DFT results

Task: estimate the DFT-r2SCAN result for the (010) facet of orthorhombic TiWSi4 (Amm2, orthorhombic) (8.4 Å film) (remark: doubtful: it includes the strain energy of another functional's geometry).
Answer: E_surf 1.82 J/m2

Task: estimate the DFT-PBEsol result for the (010) facet of orthorhombic InGaAlSb3 (Imm2, orthorhombic) (6.7 Å film).
Answer: E_surf 0.55 J/m2

Q: What does PET-OMAD-S+D3(BJ) (machine-learned potential) give for the (11-20) surface of NaNbSe2 (P63/mmc) (8.8 Å film)?
A: The E_surf is 1.52 J/m2.

Q: What does PET-OMat-S (machine-learned potential) give for the (11-20) facet of hexagonal ordered Ta0.5Nb0.5C (P-6m2, hexagonal) (4.5 Å film)?
A: The E_surf is 2.36 J/m2.

Task: estimate the DFT-PBEsol result for the (010) facet of orthorhombic CdAs (Pbca, orthorhombic) (3.9 Å film).
Answer: E_surf 0.44 J/m2

Q: What does MACE-MPA-0 (machine-learned potential) give for the (001) surface of CrB-type VB (Cmcm) (7.4 Å film)?
A: The E_surf is 3.89 J/m2.

Task: estimate the SevenNet-l3i5 (machine-learned potential) result for the (010) facet of FeB-type YNi (6.2 Å film).
Answer: E_surf 0.94 J/m2

Q: What does PET-MAD-S 1.6 (machine-learned potential) give for the (0001) facet of C40 niobium disilicide (4.4 Å film)?
A: The E_surf is 2.24 J/m2.